Cs2Rb2K4Pd3PtTe8 in P1 by MACE-MPA-0 (machine-learned potential) => isotropic shear modulus μ (Hill approximation) 7.40 GPa, E_Hill 19.91 GPa, maximum zone-centre vibrational frequency of the computational cell 177.3 1/cm, energy of mixing ΔE_mix (reference states: CsRbK2Pt2Te4 and CsRbK2Pd2Te4, both in space group C2) -0.913 meV/atom, Poisson's ratio (Hill) 0.345, polycrystalline longitudinal sound velocity 2.535 km s⁻¹
Ta2W5 in R-3m by MACE-MPA-0 (machine-learned potential) => isotropic shear modulus μ (Hill approximation) 129.7 GPa, E_Hill 344.9 GPa, c11 502.9 GPa, c12 246.6 GPa, c13 262.3 GPa, c33 494.1 GPa